{"formula": "WC-type TaC", "sg": "P-6m2, #187", "case": "(11-20) face, 9.1-Å-thick slab", "xc": "PBEsol", "density of states within about 0.2 eV of the Fermi level [states/eV per atom]": 0.549}
{"formula": "Cu3Al2", "sg": "C2/m, #12", "case": "(001) face, 10.3-Å-thick slab", "xc": "LDA", "density of states within about 0.2 eV of the Fermi level [states/eV per atom]": 0.317}
{"formula": "La3Y", "case": "slab model of the (0001) surface, thickness ~9 Å, Ca replacing the outermost La atoms", "xc": "PBE", "density of states within about 0.2 eV of the Fermi level [states/eV per atom]": 1.481}
{"formula": "AuInSn", "sg": "C2/m, #12", "case": "(001) face, 11.6-Å-thick slab", "xc": "r²SCAN", "density of states within about 0.2 eV of the Fermi level [states/eV per atom]": 0.379}
{"formula": "HfPtGe2", "sg": "Pmn2_1, #31", "xc": "PW91", "density of states within about 0.2 eV of the Fermi level [states/eV per atom]": 0.366}
{"formula": "Pt2Ni", "sg": "P-3m1, #164", "case": "(0001) face, 6.5-Å-thick slab", "xc": "PBEsol", "remark": "doubtful", "density of states within about 0.2 eV of the Fermi level [states/eV per atom]": 1.511}
{"formula": "Ru2NiSi6", "sg": "Immm, #71", "case": "(100) face, 3.9-Å-thick slab", "xc": "PBE", "density of states within about 0.2 eV of the Fermi level [states/eV per atom]": 0.345}
{"formula": "NbC", "sg": "F-43m, #216", "xc": "PBE", "density of states within about 0.2 eV of the Fermi level [states/eV per atom]": 0.488, "mean Fermi velocity [10⁵ m/s]": 5.412}
{"formula": "SrSnP", "case": "slab model of the (100) surface, slab thickness of about 9 Å, indexed in the ordered cell, Sn atoms nearest the surface replaced with Al", "xc": "PBEsol", "remark": "doubtful", "density of states within about 0.2 eV of the Fermi level [states/eV per atom]": 0.275}
{"formula": "HfTiGe2", "sg": "Amm2, #38", "xc": "r2SCAN+rVV10", "density of states within about 0.2 eV of the Fermi level [states/eV per atom]": 0.385, "mean Fermi velocity [10⁵ m/s]": 4.289}
{"formula": "D03-ordered Fe3Al", "case": "(110) face, 8.1-Å-thick slab", "xc": "LDA", "density of states within about 0.2 eV of the Fermi level [states/eV per atom]": 1.043, "spin polarisation near the Fermi level [%]": -45.33, "largest spin moment on one atom [μB]": 2.384}
{"formula": "rock salt TiN", "case": "(001) face, 8.3-Å-thick slab", "xc": "r²SCAN", "density of states within about 0.2 eV of the Fermi level [states/eV per atom]": 0.496}